At the DEVSIM, from AMSET on HSE06's bands level, Tl₂Hg₃S₄ (C2/c) shows an I_on (n-type FET) of 370 μA/μm. According to DEVSIM, from AMSET on HSE06's bands, Ho₂GeBr₂ (R-3m) (remark: with a gap too narrow to bar tunnelling) has an I_on (n-type FET) of 566 μA/μm.